formula  space group  case  theory  remark  result
InAl2P3  I-4m2  on the lattice of InAl2As3  LDA  -  Hill shear modulus 39.85 GPa; aggregate Young's modulus Y (VRH) 94.61 GPa; elastic tensor component C$_{11}$ 109.9 GPa; elastic tensor component C$_{12}$ 10.99 GPa; elastic tensor component C$_{13}$ 31.11 GPa
GeMoAs$_{2}$F$_{4}$  Amm2, #38  -  PBE+D2  -  m$_{h}$* (harmonic average over directions) 1.731 m_0
niobium oxide diiodide (NbOI$_{2}$)  C2, #5  uniaxial strain ε = -2% along [001]  PBE+D3(BJ)  -  calculated minimum direct energy gap 0.819 eV
NaMg2Ta3O10  P4/mmm  -  SevenNet-l3i5+D3(BJ) (machine-learned potential)  -  lowest zone-center optical phonon frequency (negative if imaginary) -162.4 cm⁻¹
In$_{2}$ZnS$_{2}$Se$_{2}$  Cmm2, #35  -  PBE  -  mean atomic volume 27 Å3/atom
ordered Sn$_{0.5}$Si$_{0.5}$O$_{2}$  Cmmm, #65  under biaxial strain of -3% in the (001) plane  GW (G0W0 from PBE)  -  calculated energy band gap 4.7 eV
1T-SnSe2  P-3m1  -1.2% biaxial strain in the (0001) plane  revPBE+D3(BJ)  -  E$_{strain}$ 2.671 meV per atom; avg. in-plane stress (+ = tension) -1.462 GPa
NbRuSr$_{2}$O$_{6}$  P4/mmm, #123  under biaxial strain of -3% in the (001) plane  PBE  -  avg. in-plane stress (+ = tension) -13.69 GPa
NaMnH3  Pm-3m  -1.5% biaxial strain in the (111) plane  HSE06  not the ground state; doubtful: it includes the strain energy of another functional's geometry  E$_{strain}$ 8.161 meV per atom
TeSe$_{5}$  C2, #5  under biaxial strain of +1% in the (010) plane  PET-OMAD-S (machine-learned potential)  -  mean atomic volume 26 Å3/atom
NiPdGe$_{2}$  Pmn2$_{1}$, #31  -  PBE  -  longest Pd bond length in the first coordination shell 2.953 Å
Ga$_{6}$CrLaSc  F$\bar{4}$3m, #216  lattice fixed to that of SmLaCrGa$_{6}$  r2SCAN  -  net magnetic moment μ 0.3 Bohr magnetons per atom
cadmium gallate spinel  -  under biaxial strain of -0.5% in the (001) plane  PBEsol  without LO-TO splitting  highest phonon wavenumber at q = 0 (without LO–TO splitting) 696 cm⁻¹
L12 Ni$_{3}$Ge  Pm$\bar{3}$m, #221  -  PET-OMat-S (machine-learned potential)  -  mean atomic volume 11 Å3/atom
In3GaSe4  P3m1  +2% biaxial strain in the (0001) plane, other dimensions held  r2SCAN+D4  -  CBM effective mass 0.10 m_0
AlInO$_{3}$  R32, #155  -  PBEsol  without LO-TO splitting  highest phonon wavenumber at q = 0 (without LO–TO splitting) 678 cm⁻¹